DFT results

Within r²SCAN, Yb2In (Pnma) is found to have a principal component of the electric field gradient at the indium site of 5.59 ×10²¹ V/m², an electric field gradient asymmetry η at the indium nucleus of 0.90, an absolute value of eQV_zz/h at the indium nucleus of 104 MHz and a highest In NQR frequency of 16.2 MHz.
tetragonal Mn2P (dimanganese phosphide) (P4/nmm, #129) was studied in r²SCAN, where its principal component of the electric field gradient at the phosphorus site equals -2.80 ×10²¹ V/m² and its electric field gradient asymmetry η at the phosphorus nucleus equals 0.00.
Within r²SCAN, orthorhombic LaRhPdAu (Pmmm, #47) is found to have a principal component of the electric field gradient at the lanthanum site of 6.51 ×10²¹ V/m², an electric field gradient asymmetry η at the lanthanum nucleus of 0.63, an absolute value of eQV_zz/h at the lanthanum nucleus of 32.4 MHz, a highest La NQR frequency of 6.66 MHz, a principal component of the electric field gradient at the rhodium site of -9.66 ×10²¹ V/m² and an electric field gradient asymmetry η at the rhodium nucleus of 0.19.
orthorhombic LaAg5Te4 (Immm, #71) was studied in r2SCAN+rVV10, where its principal component of the electric field gradient at the lanthanum site equals 2.41 ×10²¹ V/m², its electric field gradient asymmetry η at the lanthanum nucleus equals 0.69, its absolute value of eQV_zz/h at the lanthanum nucleus equals 12.0 MHz and its highest La NQR frequency equals 2.45 MHz.
Within r²SCAN, monoclinic SrEu2Al2Ge4 (C2/m, #12) is found to have a principal component of the electric field gradient at the strontium site of -1.17 ×10²¹ V/m², an electric field gradient asymmetry η at the strontium nucleus of 0.88, an absolute value of eQV_zz/h at the strontium nucleus of 8.60 MHz, a highest Sr NQR frequency of 1.34 MHz, a principal component of the electric field gradient at the europium site of -5.59 ×10²¹ V/m² and an electric field gradient asymmetry η at the europium nucleus of 0.58.
Within r²SCAN, tetragonal Hf9In2Ga (P4/mmm, #123) is found to have a principal component of the electric field gradient at the indium site of 0.49 ×10²¹ V/m², an electric field gradient asymmetry η at the indium nucleus of 0.00, an absolute value of eQV_zz/h at the indium nucleus of 9.17 MHz, a highest In NQR frequency of 1.53 MHz, a principal component of the electric field gradient at the gallium site of -0.71 ×10²¹ V/m² and an electric field gradient asymmetry η at the gallium nucleus of 0.00.
Within r²SCAN, rhombohedral Mg16RhAl12 (R3m, #160) is found to have a principal component of the electric field gradient at the rhodium site of -0.89 ×10²¹ V/m² and an electric field gradient asymmetry η at the rhodium nucleus of 0.00.
monoclinic C18H19BrO2 (P2_1, #4) was studied in r2SCAN+rVV10, where its principal component of the electric field gradient at the bromine site equals 72.5 ×10²¹ V/m², its electric field gradient asymmetry η at the bromine nucleus equals 0.03, its absolute value of eQV_zz/h at the bromine nucleus equals 541 MHz and its highest Br NQR frequency equals 271 MHz.
tetragonal BaMg2AuGa (I4mm, #107) was studied in r²SCAN, where its principal component of the electric field gradient at the barium site equals 8.50 ×10²¹ V/m², its electric field gradient asymmetry η at the barium nucleus equals 0.00, its absolute value of eQV_zz/h at the barium nucleus equals 48.5 MHz, its highest Ba NQR frequency equals 24.3 MHz, its principal component of the electric field gradient at the magnesium site equals 0.93 ×10²¹ V/m² and its electric field gradient asymmetry η at the magnesium nucleus equals 0.44.
Within r²SCAN, orthorhombic NbCoRhPt (Pmmm, #47) is found to have a principal component of the electric field gradient at the niobium site of -1.56 ×10²¹ V/m², an electric field gradient asymmetry η at the niobium nucleus of 0.85, an absolute value of eQV_zz/h at the niobium nucleus of 12.1 MHz, a highest Nb NQR frequency of 1.89 MHz, a principal component of the electric field gradient at the cobalt site of 0.98 ×10²¹ V/m² and an electric field gradient asymmetry η at the cobalt nucleus of 0.47.
orthorhombic V12ZnAl3 (Pmmm, #47) was studied in r²SCAN, where its principal component of the electric field gradient at the zinc site equals -0.14 ×10²¹ V/m², its electric field gradient asymmetry η at the zinc nucleus equals 0.03, its absolute value of eQV_zz/h at the zinc nucleus equals 0.423 MHz and its highest Zn NQR frequency equals 0.127 MHz.
Within r²SCAN, monoclinic TiV5 (C2/m, #12) is found to have a principal component of the electric field gradient at the titanium site of -2.02 ×10²¹ V/m², an electric field gradient asymmetry η at the titanium nucleus of 0.45, an absolute value of eQV_zz/h at the titanium nucleus of 12.1 MHz and a highest Ti NQR frequency of 2.54 MHz.